| Compound | Case | Method | Remark | Result |
|---|---|---|---|---|
| gaseous ReH3⁺ | quartet, cation of: rhenium trihydride | ωB97M-V//ωB97X-D3(BJ) | - | sextet energy relative to the quartet (without ZPE) 0.24 eV |
| elementary step SiCl(CH3)3* + * → Si(CH3)3* + Cl* on Mo(110) | - | r²SCAN+rVV10//rev-vdW-DF2 | the same calculation in rev-vdW-DF2 missed its lab check | activation energy from the adsorbed reactant 0.39 eV; apparent activation barrier, referenced to the gas-phase reactant -0.41 eV |